DFT results

## interstitial N₂ molecule in a-InZnO with In:Zn = 1:1
HSE06 (relaxed in HSE06) results
remark: a learned potential made the glass; not checked against measurements; a lower hop is often missed; one hop doesn't show how mobile it is
standard deviation over sites beside voids of the lowest single-hop barrier (charge 0, N2 moves to another place): 0.77 eV

## molecular N₂ trapped interstitially in an amorphous In/Ga/Zn oxide, In:Ga:Zn = 4:2:3
HISS results
remark: a learned potential made the glass; not checked against measurements; a lower hop is often missed; one hop doesn't show how mobile it is
standard deviation over sites beside voids of the lowest single-hop barrier (charge 0, N2 moves to another place): 0.74 eV

## molecular N₂ trapped interstitially in an amorphous In/Ga/Zn oxide, In:Ga:Zn = 3:2:1
HISS results
remark: a learned potential made the glass; not checked against measurements; a lower hop is often missed; one hop doesn't show how mobile it is
standard deviation over sites beside voids of the lowest single-hop barrier (charge 0, N2 moves to another place): 0.90 eV